According to r2SCAN+rVV10, a surface Ta atom (bonded to H and 10 Ta, and to C and Ga of the adsorbate; 0.1 Å above the adsorbate-free surface's top heavy atom) beside reacted GaEt3 (split into C2H5Ga (on Ta), C2H5 (on Ta), C2H4 (on Ta) and H (on Ta)) on pristine tantalum (110) substrate (coverage 0.81 per nm²) (remark: other products may be lower) has a bond length Ta-H of 1.97 Å, a shortest bond length Ta-Ta of 2.82 Å, a longest bond length Ta-Ta of 3.38 Å, a bond length Ta-C (to the adsorbate) of 2.19 Å and a bond length Ta-Ga (to the adsorbate) of 2.72 Å.